Simulation summary

optB88-vdW//rev-vdW-DF2 gives the reaction N2H4* → NH2NH* + H* on Ru(0001) precovered with 5.9 C2H5 per nm² (1.02 nm² cell) (remark: the same calculation in rev-vdW-DF2 missed its lab check on clean surfaces' barriers; any barrier to entering the layer is left out) a transition-state energy relative to the gas-phase reactant of 0.11 eV.
rev-vdW-DF2 gives the reaction Ir(MeCp)(cod)* → Ir(cod)* + (MeCp)* on Ir(211) precovered with 7.7 NH per nm² (1.82 nm² cell, cod: 1,5-cyclooctadiene) (remark: this method missed its lab check on clean surfaces' barriers; any barrier to entering the layer is left out) a transition-state energy relative to the gas-phase reactant of -0.26 eV.
rev-vdW-DF2 gives the reaction Mo(CH2CHCH2)Cp(CO)2* → Mo(CH2CHCH2)Cp(CO)* + CO* on Mo(321) precovered with 1.8 CH2CHCH2 per nm² (1.67 nm² of surface per periodic cell) (remark: this method missed its lab check on clean surfaces' barriers; the layer rearranges into a higher form than its reference, and a lower one may exist; the search may have missed a lower arrangement of the layer) a transition-state energy relative to the gas-phase reactant of -4.79 eV and a transition-state energy relative to that on the clean surface, both referenced to the gas phase of 0.39 eV.